First-principles data

## orthorhombic intermetallic Hf3Rh6Zn2Ga [Immm]
DFT-PBEsol results
bulk elastic modulus: 206 GPa

## rhombohedral B6Ge [R-3m]
DFT-PBEsol results
bulk elastic modulus: 163 GPa